First-principles data

RPA, on RPBE's structures predicts that a (10-10)-oriented surface of ScHf3 in P6_3/mmc, No. 194 has a CO adsorption energy (RPA) of -2.92 eV.
RPA, on RPBE's structures predicts that a (0001)-oriented surface of zirconium sulfocarbide MAX phase has a CO adsorption energy (RPA) of -2.32 eV.
RPA, on RPBE's structures predicts that a (110)-oriented surface of CsCl-type NiGa (sites: 1) has a CO adsorption energy (RPA) of -0.61 eV.
RPA, on RPBE's structures gives a (11-21)-oriented surface of ScNb2B6 in P6/mmm, No. 191 a CO adsorption energy (RPA) of -0.93 eV.
RPA, on RPBE's structures predicts that a (001)-oriented surface of YPt2Al2 in P4/nmm, No. 129 (sites: 2) has a CO adsorption energy (RPA) of -1.21 eV.
RPA, on RPBE's structures gives the (112) surface of Ni2HfGe in Cmcm a CO adsorption energy (RPA) of -1.31 eV.
RPA, on RPBE's structures predicts that a (010)-oriented surface of SrLaPd in Cmcm, No. 63 has a CO adsorption energy (RPA) of -1.26 eV.
RPA, on RPBE's structures gives a (110)-oriented surface of NiGeAs in Pmn2_1, No. 31 a CO adsorption energy (RPA) of -0.56 eV.